compound & symmetry & method & result \\
\hline
alpha-GeSe & - & r2SCAN & slope of the VB edge energy vs. temperature at T = 300 K in a fixed cell 0.08 meV/K; zero-point renormalization of the valence band maximum at fixed lattice parameters 23 meV; VB edge energy shift ΔE$_{v}$ at 300 K excluding lattice expansion 36 meV \\
Cd1 Mg2 S3 & Fdd2 & r2SCAN & slope of the VB edge energy vs. temperature at T = 300 K in a fixed cell 0.44 meV/K; zero-point renormalization of the valence band maximum at fixed lattice parameters 113 meV; VB edge energy shift ΔE$_{v}$ at 300 K excluding lattice expansion 206 meV \\
LiTa3O8 & C2/c & r2SCAN & slope of the VB edge energy vs. temperature at T = 300 K in a fixed cell 0.47 meV/K; zero-point renormalization of the valence band maximum at fixed lattice parameters 306 meV; VB edge energy shift ΔE$_{v}$ at 300 K excluding lattice expansion 386 meV \\
Be2 Mg1 Se3 & Cc & r2SCAN & slope of the VB edge energy vs. temperature at T = 300 K in a fixed cell 0.28 meV/K; zero-point renormalization of the valence band maximum at fixed lattice parameters 91 meV; VB edge energy shift ΔE$_{v}$ at 300 K excluding lattice expansion 142 meV \\
CaB4O7 & Pmn21 & r2SCAN & slope of the VB edge energy vs. temperature at T = 300 K in a fixed cell 0.47 meV/K; zero-point renormalization of the valence band maximum at fixed lattice parameters 536 meV; VB edge energy shift ΔE$_{v}$ at 300 K excluding lattice expansion 618 meV \\
FeAl3 & P42/mnm & r2SCAN & slope of the VB edge energy vs. temperature at T = 300 K in a fixed cell 0.07 meV/K; zero-point renormalization of the valence band maximum at fixed lattice parameters 22 meV; VB edge energy shift ΔE$_{v}$ at 300 K excluding lattice expansion 36 meV \\
Br2 Cl1 K1 Mg1 & P2$_{1}$/m & r2SCAN & slope of the VB edge energy vs. temperature at T = 300 K in a fixed cell 1.03 meV/K; zero-point renormalization of the valence band maximum at fixed lattice parameters 297 meV; VB edge energy shift ΔE$_{v}$ at 300 K excluding lattice expansion 516 meV \\
Ba1 Se2 & C2/c & r2SCAN & temperature derivative of the conduction band minimum energy at 300 K without thermal expansion -0.45 meV/K; ZPR_c at fixed lattice constants -78 meV; CBM renormalization at 300 K without thermal expansion -165 meV \\
Se1 Te1 & P1 & r2SCAN & slope of the VB edge energy vs. temperature at T = 300 K in a fixed cell 0.05 meV/K; zero-point renormalization of the valence band maximum at fixed lattice parameters 10 meV; VB edge energy shift ΔE$_{v}$ at 300 K excluding lattice expansion 20 meV \\
Ga1 O3 Sc1 & C2/c & r2SCAN & temperature derivative of the conduction band minimum energy at 300 K without thermal expansion -0.30 meV/K; ZPR_c at fixed lattice constants -203 meV; CBM renormalization at 300 K without thermal expansion -250 meV \\
wurtzite BeO & P6$_{3}$mc & r2SCAN & temperature derivative of the conduction band minimum energy at 300 K without thermal expansion -0.25 meV/K; ZPR_c at fixed lattice constants -365 meV; CBM renormalization at 300 K without thermal expansion -396 meV \\
Cu3 La3 Sb4 & I$\bar{4}$3d & r2SCAN & temperature derivative of the conduction band minimum energy at 300 K without thermal expansion -0.09 meV/K; ZPR_c at fixed lattice constants -9 meV; CBM renormalization at 300 K without thermal expansion -30 meV \\
Ba3 Mg1 Nb2 O9 & P$\bar{3}$m1 & r2SCAN & slope of the VB edge energy vs. temperature at T = 300 K in a fixed cell 0.32 meV/K; zero-point renormalization of the valence band maximum at fixed lattice parameters 266 meV; VB edge energy shift ΔE$_{v}$ at 300 K excluding lattice expansion 311 meV \\
monoclinic Y2O3 & C2/m & r2SCAN & slope of the VB edge energy vs. temperature at T = 300 K in a fixed cell 0.36 meV/K; zero-point renormalization of the valence band maximum at fixed lattice parameters 283 meV; VB edge energy shift ΔE$_{v}$ at 300 K excluding lattice expansion 335 meV \\
orthorhombic perovskite SrZrO$_{3}$ & Pnma & r2SCAN & temperature derivative of the conduction band minimum energy at 300 K without thermal expansion -0.02 meV/K; ZPR_c at fixed lattice constants -169 meV; CBM renormalization at 300 K without thermal expansion -165 meV \\
DyAlO3 & Pnma & r2SCAN & slope of the VB edge energy vs. temperature at T = 300 K in a fixed cell 0.31 meV/K; zero-point renormalization of the valence band maximum at fixed lattice parameters 285 meV; VB edge energy shift ΔE$_{v}$ at 300 K excluding lattice expansion 330 meV \\
Th3P4-type Hf$_{3}$N$_{4}$ & - & r2SCAN & temperature derivative of the conduction band minimum energy at 300 K without thermal expansion -0.05 meV/K; ZPR_c at fixed lattice constants -48 meV; CBM renormalization at 300 K without thermal expansion -54 meV \\
cubic Cu$_{3}$N & - & r2SCAN & temperature derivative of the conduction band minimum energy at 300 K without thermal expansion -0.11 meV/K; ZPR_c at fixed lattice constants -8 meV; CBM renormalization at 300 K without thermal expansion -33 meV \\
Cd1 Mg3 Te4 & P$\bar{4}$m2 & r2SCAN & temperature derivative of the conduction band minimum energy at 300 K without thermal expansion -0.30 meV/K; ZPR_c at fixed lattice constants -32 meV; CBM renormalization at 300 K without thermal expansion -106 meV \\
2H-WS$_{2}$ & - & r2SCAN & temperature derivative of the conduction band minimum energy at 300 K without thermal expansion -0.18 meV/K; ZPR_c at fixed lattice constants -33 meV; CBM renormalization at 300 K without thermal expansion -66 meV \\
Lu6 O12 W1 & R$\bar{3}$ & r2SCAN & temperature derivative of the conduction band minimum energy at 300 K without thermal expansion -0.57 meV/K; ZPR_c at fixed lattice constants -524 meV; CBM renormalization at 300 K without thermal expansion -630 meV \\
Ca1 N1 O2 Ta1 & Pmc2$_{1}$ & r2SCAN & temperature derivative of the conduction band minimum energy at 300 K without thermal expansion -0.04 meV/K; ZPR_c at fixed lattice constants -123 meV; CBM renormalization at 300 K without thermal expansion -125 meV \\
zircon-type ScPO$_{4}$ & - & r2SCAN & temperature derivative of the conduction band minimum energy at 300 K without thermal expansion -0.28 meV/K; ZPR_c at fixed lattice constants -383 meV; CBM renormalization at 300 K without thermal expansion -422 meV \\
Cd4Te3S & Pmm2 & r2SCAN & temperature derivative of the conduction band minimum energy at 300 K without thermal expansion -0.15 meV/K; ZPR_c at fixed lattice constants -19 meV; CBM renormalization at 300 K without thermal expansion -55 meV \\
Bi4 I2 Ru1 & I4/m & r2SCAN & slope of the VB edge energy vs. temperature at T = 300 K in a fixed cell 0.57 meV/K; zero-point renormalization of the valence band maximum at fixed lattice parameters 70 meV; VB edge energy shift ΔE$_{v}$ at 300 K excluding lattice expansion 210 meV \\
alpha-cristobalite SiO$_{2}$ & - & r2SCAN & slope of the VB edge energy vs. temperature at T = 300 K in a fixed cell 0.42 meV/K; zero-point renormalization of the valence band maximum at fixed lattice parameters 393 meV; VB edge energy shift ΔE$_{v}$ at 300 K excluding lattice expansion 471 meV \\
Mg(HSeO3)2 & P21/c & r2SCAN & temperature derivative of the conduction band minimum energy at 300 K without thermal expansion -0.67 meV/K; ZPR_c at fixed lattice constants -398 meV; CBM renormalization at 300 K without thermal expansion -508 meV \\
As1 Be1 Ge1 P1 & I2$_{1}$2$_{1}$2$_{1}$ & r2SCAN & temperature derivative of the conduction band minimum energy at 300 K without thermal expansion -0.16 meV/K; ZPR_c at fixed lattice constants -41 meV; CBM renormalization at 300 K without thermal expansion -69 meV \\
AlSb & F-43m & r2SCAN & temperature derivative of the conduction band minimum energy at 300 K without thermal expansion -0.17 meV/K; ZPR_c at fixed lattice constants -27 meV; CBM renormalization at 300 K without thermal expansion -64 meV \\
4H-SiC & P63mc & r2SCAN & temperature derivative of the conduction band minimum energy at 300 K without thermal expansion -0.10 meV/K; ZPR_c at fixed lattice constants -92 meV; CBM renormalization at 300 K without thermal expansion -105 meV \\
Be1 O4 Zn3 & Pmn2$_{1}$ & r2SCAN & slope of the VB edge energy vs. temperature at T = 300 K in a fixed cell 0.20 meV/K; zero-point renormalization of the valence band maximum at fixed lattice parameters 201 meV; VB edge energy shift ΔE$_{v}$ at 300 K excluding lattice expansion 230 meV \\
Cu2 Se3 Si1 & Cc & r2SCAN & temperature derivative of the conduction band minimum energy at 300 K without thermal expansion -0.18 meV/K; ZPR_c at fixed lattice constants -29 meV; CBM renormalization at 300 K without thermal expansion -67 meV \\